Simulation summary

compound  case  theory  remark  result
V_O defect in the interface region of SiO2 on Si(110)  interface 2, depth 2.6 Å into a-SiO2, 2 silicon neighbors  HSE06 hybrid DFT  one site in one model; one charge is only metastable; its rebonding leaves an atom further out short of a bond; this method missed its lab check  defect level (+2/0) above E_V of silicon -0.43 eV; (+2/0) charge transition level below the CBM of Si 1.55 eV; (+2/0) charge transition level above the VBM of amorphous SiO2 3.17 eV; depth of the (+2/0) defect level below the conduction band edge of amorphous SiO2 4.30 eV
V_Si near the interface of HfO2 over SiO2 on Si(110)  2.7 Å into the Si from interface 4, the lower (110) face of Si against SiO2, at a site bonded to 4 Si  r2SCAN meta-GGA  one site in one model; a nearby site is lower; a lower state of another sort isn't counted; not converged with the cell's size; the same calculation in HSE06 missed its lab check  defect level (+1/0) above E_V of silicon 0.03 eV
Si vacancy near the Si4O5N2/Si(001) interface  site with 4 bonded Si neighbours, 3.4 Å into Si from interface 1  TASK  one site in one model; one charge is only metastable; a nearby site is lower; a lower state of another sort isn't counted; a broken-symmetry spin state; the same calculation in HSE06 missed its lab check  defect level (+1/0) above E_V of silicon -0.18 eV